Simulation summary

r2SCAN+rVV10 run on adsorbed BF3 on rutile SnO2(110) after fluorination to 4.7 terminal plus 4.7 bridging F per nm², coverage 0.78 per nm², intact finished: closest-contact distance between adsorbate B and surface F atoms not bonded to each other = 2.24 Å, maximum change in B–F bond length upon adsorption = 0.013 Å